Simulation summary

Formula  Space group  Case  Functional  Remark  E_vac − E_F [eV]
AgTeI(010) surface  C2/m  t_film = 6.3 Å  SOGGA  -  5.24
AgCu8  R-3  (10-11) surface, 15.1 Å film  DFT-r2SCAN  -  4.35
BaPbI  R-3m  isolated sheet, 1-layer slab  r2SCAN+D3(BJ)  doubtful  4.63
Ca2In2Bi3(001) surface  C2/m  t_film = 10.5 Å  EV93  -  3.45
UAu2(10-10) surface  P6/mmm  t_film = 8.3 Å  DFT-PBEsol  not the ground state  4.80
Co3PtNi2(100) surface  C2/m  t_film = 11.4 Å  DFT-HSE06  -  4.08
La3RuSn(010) surface  P21/m  t_film = 10.9 Å  HISS  -  2.04
Au2Ag6Sb(010) surface  Immm  t_film = 8.7 Å  WC  -  4.07